First-principles data

Ti6O [P-31c], r2SCAN structure
functional: PBEsol
average carrier speed at the Fermi level: 2.07 ×10⁵ m/s

HfCd [P4/nmm], r2SCAN structure
functional: r2SCAN
average carrier speed at the Fermi level: 6.76 ×10⁵ m/s

LaIr5 [P6/mmm], r2SCAN structure
functional: LAK
average carrier speed at the Fermi level: 4.40 ×10⁵ m/s

Ba2Nb5O9 [P4/mmm], r2SCAN structure
functional: PBEsol
average carrier speed at the Fermi level: 5.71 ×10⁵ m/s

zeta′-Au5Sn, r2SCAN structure
functional: r2SCAN+SOC
average carrier speed at the Fermi level: 10.2 ×10⁵ m/s

La3MgBi5 [P63/mcm], r2SCAN structure
functional: r2SCAN
remark: without dispersion, so weakly bound layers or chains may lie too far apart
average carrier speed at the Fermi level: 4.36 ×10⁵ m/s

Mo3CoB3 [Cmcm], r2SCAN structure, axes a < b < c
functional: LAK
average carrier speed at the Fermi level: 3.21 ×10⁵ m/s

Li2CuP [P63/mmc], r2SCAN structure
functional: HSE06
average carrier speed at the Fermi level: 5.46 ×10⁵ m/s

Lu3Ru [Pnma], r2SCAN structure, axes c < a < b
functional: HSE06
average carrier speed at the Fermi level: 3.31 ×10⁵ m/s

KZrS2 [R-3m], r2SCAN structure
functional: LAK
remark: the lattice has imaginary phonons at 295 K in one or more functionals
average carrier speed at the Fermi level: 5.25 ×10⁵ m/s

La5Pb3As [P63/mcm], r2SCAN structure
functional: r2SCAN
remark: its Fermi surface is small, so slight doping could change this greatly
average carrier speed at the Fermi level: 2.05 ×10⁵ m/s

LaMg3 [Fm-3m], r2SCAN structure
functional: HSE06
average carrier speed at the Fermi level: 6.97 ×10⁵ m/s